DFT results

## CaNi5 [P6/mmm]
PBE results
average volume per atom: 14 Å3/atom

## Pb2SnNbO6 [P4/mmm]
SevenNet-l3i5 (machine-learned potential) results
C44: 45.89 GPa